First-principles data

| compound | space group | case | theory | remark | result | lab value |
|---|---|---|---|---|---|---|
| thallium indium disulfide-III (10-10) | - | - | r²SCAN+rVV10 | - | semilocal ionisation potential IP = E_vac − EV 4.50 eV; E_vac − E_CBM (semilocal DFT) 4.05 eV | - |
| NiZnGe2O6 | C2/c | - | r²SCAN+U | - | theoretical bandgap 2.60 eV | - |
| Pd3As | Pnma | - | DFT-r2SCAN | - | crystallographic density Dx 10.42 g/cm³; energy above the lowest-energy combination of other phases 20 meV/atom; cohesive energy per atom 4.14 eV per atom; density of states at the Fermi energy 0.37 per eV per atom | Pd3As (Fe3P type, I-4): density = 10.91 g/cm³ (X-ray density) |
| PbGeS2 | Pmc21 | - | DD-r²SCANH with spin-orbit coupling | - | theoretical bandgap 1.19 eV | - |
| molybdenum digermanide | Pnma | dilute Mg solute | DFT-r2SCAN | - | Mg solution enthalpy 1.11 eV; Mg solution enthalpy at saturation 1.57 eV; misfit volume of Mg 3.4 Å^3 | - |
| sodium triniobate | Ibam | - | DFT-r2SCAN | - | compression modulus 188 GPa | - |
| AgCu2Pd2Pr | Imm2 | - | DFT-r2SCAN | - | shear modulus G 45 GPa; modulus of elasticity 121 GPa | - |
| V4Ba12O19 | P4/m | - | DFT-r2SCAN | - | average surface energy of the equilibrium crystal shape 0.60 J m-2; area fraction of the dominant facet family in the Wulff shape 46 %; flatness of the Wulff construction 1; Wulff shape elongation 1.239; ECS sphericity 0.94; 5 nm particle formation energy -2.790 eV per atom | - |
| LuNiGa2 | Cmcm | - | DFT-r2SCAN | - | shear modulus G 65 GPa; modulus of elasticity 164 GPa | - |
| Li2CoO2 | P-3m1 | - | DFT-r2SCAN | - | crystallographic density Dx 4.11 g/cm³; energy above the lowest-energy combination of other phases 104 meV/atom; cohesive energy per atom 4.33 eV per atom | - |
| niobium trisulfide-HP (10-1) | - | - | rev-vdW-DF2 | - | specific surface energy 0.19 J m-2 | - |
| Ta3HfMg2N6 | P63/mcm | neutral nitrogen monovacancy | DFT-r2SCAN | - | ΔM_tot per vacancy 0.00 μ_B | - |
| AlNiNd (20-21) | P-62m | nonmagnetic calculation | DFT-r2SCAN | - | specific surface energy 1.29 J m-2 | - |
| frohbergite (iron ditelluride) | - | substitutional palladium on the iron site | the study of a defect (r²SCAN, along one configuration coordinate) | - | FWHM of the defect emission band at room temperature 0.11 eV | - |
| tetragonal holmium pyrogermanate | - | - | DFT-r2SCAN | 4f levels left out | theoretical bandgap 4.64 eV | - |
| Cu3Pt4Mn (114) | I4/mmm | - | DFT-r2SCAN | - | F adsorption energy (r2SCAN) -0.209 eV | - |
| SrZnOSe | P63mc | (10-10) surface, atoms: as cut, against: water | r²SCAN+rVV10 | - | semilocal ionisation potential IP = E_vac − EV 5.05 eV; E_vac − E_CBM (semilocal DFT) 2.40 eV | - |
| AlNb | Cmmm | - | DFT-r2SCAN | - | minimum site-exchange energy of two unlike atoms 0.99 eV | - |
| Li3LaPd2 | P6/mmm | (11-20) surface | DFT-r2SCAN | - | specific surface energy 0.81 J m-2 | - |
| hafnium silicon telluride | P4/nmm | - | r²SCAN+rVV10 | - | total magnetic moment per atom 0.00 μ_B/atom | - |
| Ga2Ni6Y3 | Im-3m | - | DFT-r2SCAN | - | compression modulus 112 GPa | - |
| V2Mn3Ga | P-3m1 | - | DFT-r2SCAN | - | compression modulus 90 GPa | - |
| Ag2Pd5Nb | I4/mmm | - | DFT-r2SCAN | - | crystallographic density Dx 11.11 g/cm³; energy above the lowest-energy combination of other phases 1 meV/atom; cohesive energy per atom 4.35 eV per atom; density of states at the Fermi energy 0.33 per eV per atom | - |
| YAG (YAG) | Ia-3d | (110) surface | DFT-r2SCAN | - | specific surface energy 2.24 J m-2 | - |